r2SCAN+rVV10 gives BiOCl(001) on rhombohedral MoS2(0001) a work of interfacial separation of 0.266 J/m², a shortest interatomic distance across the interface of 3.42 Å and an interface dipole potential step ΔV of -0.0954 eV. r2SCAN+rVV10 predicts that CaCl2(010) on Cu2CdSiS4(110) has a work of interfacial separation of 0.261 J/m², a shortest interatomic distance across the interface of 2.64 Å and an interface dipole potential step ΔV of 0.531 eV. r2SCAN+rVV10 predicts that Pt(110) on BeTe(110) (remark: this method failed a lab check: work of separation) has a work of interfacial separation of 2.20 J/m². r2SCAN+rVV10 gives hexagonal YSi2(10-10) on PaAs(100) a work of interfacial separation of 1.59 J/m², a shortest interatomic distance across the interface of 2.74 Å and a ΔΦ (YSi2 relative to PaAs) of 1.29 eV. r2SCAN+rVV10 gives Fm-3m Na2S(111) on F-43m ZnSe(110) a work of interfacial separation of 0.322 J/m², a shortest interatomic distance across the interface of 2.33 Å and an interface dipole potential step ΔV of -1.81 eV. r2SCAN+rVV10 predicts that CsF(110) on Ca2SnO4(010) has a work of interfacial separation of 1.18 J/m², a shortest interatomic distance across the interface of 2.08 Å and an interface dipole potential step ΔV of -3.55 eV. r2SCAN+rVV10 predicts that Fm-3m TaC(100) on Pm-3n W(100) has a work of interfacial separation of 3.93 J/m², a shortest interatomic distance across the interface of 2.28 Å and a ΔΦ (TaC relative to W) of -1.49 eV. r2SCAN+rVV10 predicts that SrHfO3(010) on InP(100), lattice match 2 has a work of interfacial separation of 1.30 J/m², a shortest interatomic distance across the interface of 2.10 Å and an interface dipole potential step ΔV of -0.337 eV. r2SCAN+rVV10 predicts that Fm-3m Na2O(111) on I4/mmm Na2HgO2(001) has a work of interfacial separation of 0.551 J/m², a shortest interatomic distance across the interface of 2.31 Å and an interface dipole potential step ΔV of -0.169 eV. r2SCAN+rVV10 predicts that cubic ZnS(110) on TiO2(101) (I4_1/amd) has a work of interfacial separation of 1.00 J/m², a shortest interatomic distance across the interface of 1.99 Å and an interface dipole potential step ΔV of 0.307 eV. r2SCAN+rVV10 gives cubic CdS(110) on CoAl2O4(110) a work of interfacial separation of 1.12 J/m², a shortest interatomic distance across the interface of 2.32 Å and an interface dipole potential step ΔV of -0.289 eV. r2SCAN+rVV10 predicts that ScGe(111) on hexagonal BN(0001) (remark: this method failed a lab check: work of separation) has a work of interfacial separation of 0.310 J/m². r2SCAN+rVV10 predicts that F-43m ZnSe(100) on I41/a BaWO4(001) has a work of interfacial separation of 0.750 J/m², a shortest interatomic distance across the interface of 2.18 Å and an interface dipole potential step ΔV of 1.28 eV. r2SCAN+rVV10 gives MnGa(001) on BiOF(001), lattice match 2 (remark: this method failed a lab check: work of separation) a work of interfacial separation of 1.05 J/m². r2SCAN+rVV10 gives Pm-3m SrMnO3(100) on Pnma Cd2GeAs4(001) a work of interfacial separation of 1.41 J/m², a shortest interatomic distance across the interface of 2.19 Å and an interface dipole potential step ΔV of 1.73 eV. r2SCAN+rVV10 predicts that Fm-3m Pt(110) on P63/mcm Hf5Al3N(10-10) has a work of interfacial separation of 5.44 J/m², a shortest interatomic distance across the interface of 2.41 Å and a ΔΦ (Pt relative to Hf5Al3N) of 0.708 eV.